Calculated properties

1. Ag3LiCd2 [P-3m1]: PBEsol ΔHf -0.14 eV atom⁻¹
2. diantimony tritelluride (Sb2Te3) [Pnma], ultrathin sheet, 1 layer thick: HSE06@PBE valence band maximum below the vacuum level 5.03 eV
3. As2Ba2O8Pb [P1]: RPBE (remark: doubtful: it includes the strain energy of another functional's geometry) mixing energy relative to Pb3As2O8 and Ba3As2O8 in the C2 structure -1.103 meV/atom
4. Co3NiSi8 [I4/mmm], neutral interstitial Ni, 24-atom cell, chemical potentials of the pure elements: r2SCAN (remark: doubtful: it includes the strain energy of another functional's geometry) ΔEf 0.27 eV
5. hafnium titanate (HfTiO4) [P2_1/m], (010) face, 5.5 Å thick film: PBEsol electron affinity χ 3.80 eV
6. AgTi [P4/nmm], (110) face, 8.0 Å thick film: r2SCAN electronic density of states near the Fermi level (within about 0.2 eV) 1.083 states/eV per atom
7. rhombohedral tetraaluminium tricarbide, (10-11) face, 8.7 Å thick film: PBE valence band maximum below the vacuum level 4.27 eV
8. Co3Nb2RuTi2 [Fmmm]: WC (remark: doubtful: it includes the strain energy of another functional's geometry) ΔHf -0.26 eV atom⁻¹
9. Pt3S2Se4 [C2/m]: LDA (remark: doubtful: it includes the strain energy of another functional's geometry) ΔHf -0.42 eV atom⁻¹
10. BiP2SnSr2 [P4mm], (110) face, 6.3 Å thick film: PBE work function Φ 3.76 eV
11. 1T-PtSSe: LDA mean Fermi velocity ⟨vF⟩ 4.043 10⁵ m/s
12. chalcopyrite AgGaSe2 [I-42d], (110) surface, 8.4 Å film: HSE06@PBE valence band maximum below the vacuum level 6.40 eV
13. C40 NbSi2 [P6222], (0001) surface, 10.9 Å film: PBE electronic density of states near the Fermi level (within about 0.2 eV) 0.746 states/eV per atom
14. β-lithium metagallate: r2SCAN mh* (harmonic average over directions) 1.155 mₑ
15. Ag3F4Na [Pm-3m]: PBE+rVV10L (remark: doubtful: it includes the strain energy of another functional's geometry) mixing energy relative to AgF and NaF in the Fm-3m structure 17.09 meV/atom
16. Hf2KLaO6 [I-42m]: r2SCAN ΔHf -3.52 eV atom⁻¹
17. CoNiSi4 [R-3m], (11-20) surface, 3.8 Å film: revPBE (remark: doubtful: it includes the strain energy of another functional's geometry) surface energy σ 1.39 J/m2
18. Hf2N2O [C2/c], (001) surface, 9.6 Å film: PBE0@PBE theoretical minimum direct energy gap 2.632 eV
19. GeO8SnTi2 [P-1]: MACE-MPA-0 (machine-learned potential) average volume per atom 10.9 Å³ per atom
20. LaGaSb2 [C2221], (110) surface, 8.5 Å film: r2SCAN (remark: doubtful: it includes the strain energy of another functional's geometry) surface energy σ 0.87 J/m2
21. In2SeTe [R3m], ultrathin sheet, 1 layer thick: PET-MAD-S 1.6+D3(BJ) (machine-learned potential) cleavage energy Ecl 0.29 J/m2
22. GeSiTi2 [C2/m], substitutional As on the Si site, doped with 20% arsenic: PBEsol lattice constant a 8.545 Å, lattice parameter b 3.630 Å, c 4.512 Å, mean dopant-site bond length (CN = 12) 2.833 Å, lattice volume change on a per-atom basis 1.520 %
23. Li2O [Fm-3m], (111) surface, 10.7 Å film: PBE+D3 (remark: doubtful: it includes the strain energy of another functional's geometry) surface energy σ 1.06 J/m2
24. NaCl-type tin monoarsenide, (110) face, 12.1 Å thick film: PBEsol+D3(BJ) (remark: doubtful) electronic density of states near the Fermi level (within about 0.2 eV) 0.428 states/eV per atom
25. AgAl8CuNi6 [Cmmm]: PBEsol ΔHf -0.54 eV atom⁻¹
26. PtSeTe [P3m1], ultrathin sheet, layer count 4: r2SCAN theoretical bandgap 0.00 eV
27. Al4Ni3 [C2/m], (001) face, 9.1 Å thick film: vdW-DF-cx surface energy σ 1.86 J/m2
28. PbS2Zn [R3m], (11-20) face, 3.9 Å thick film: PET-MAD-S 1.6 (machine-learned potential) surface energy σ 0.29 J/m2
29. tungsten monophosphide (WP) [P-6m2], (11-20) face, 6.4 Å thick film: PBEsol surface energy σ 2.59 J/m2
30. GeSi3 [R3m], (11-20) face, 11.6-Å-thick slab passivated with hydrogen: HSE06@PBE valence band maximum below the vacuum level 4.92 eV
31. GeSe8Sn3 [P-3m1]: PBE+D3(BJ) (remark: doubtful: the gap is so narrow that the bands may be crossed or inverted) theoretical bandgap 0.10 eV
32. rock-salt lead monoselenide [Fm-3m], (110) face, 11.0 Å thick film: PBE average nearest-neighbor distance ⟨dNN⟩ 2.987 Å, separation of the film's two opposite outermost atomic planes 8.659 Å, min. internuclear distance 2.939 Å